Task: estimate the DFT-PBEsol result for HgMnSSe in R3m (on the lattice of CdMnSSe).
Answer: net magnetic moment μ 0.0 μB/atom

Task: estimate the DFT (r2SCAN) result for WMo6CrN8 in Pm (-1% biaxial strain in the (001) plane).
Answer: DOS within ~0.4 eV of E_F 0.423 states/eV per atom

Q: What does DFT-PBEsol give for rhombohedral Li2BiSbO6 in R3?
A: The conduction-band effective mass is 0.44 mₑ.

Task: estimate the TASK result for cubic MgTlH3 in Pm-3m (biaxially strained by +3% in the (110) plane).
Answer: calculated bandgap 2.1 eV